tin triphosphide [R-3m]; r2SCAN; E_f: -0.03 eV/atom
AlO(OH)·H2O [P21]; r²SCAN+D4; E_f: -1.88 eV/atom; vs measured: Al2O3(H2O)3 (gibbsite, P21/c): formation enthalpy = -2586.7 kJ/mol (298 K)
Re2Al3Ge [Amm2]; r2SCAN; E_f: -0.27 eV/atom
Sc4TbS5 [R-3m]; r2SCAN; E_f: -2.14 eV/atom
OsTaSb [F-43m]; r2SCAN; E_f: -0.34 eV/atom
HgIBr [Pmmn]; r²SCAN+D4; E_f: -0.43 eV/atom
Mn2BaSb2 [P-3m1]; r²SCAN+rVV10; E_f: -0.68 eV/atom
Na32O15 [Im-3m]; r2SCAN; E_f: -1.27 eV/atom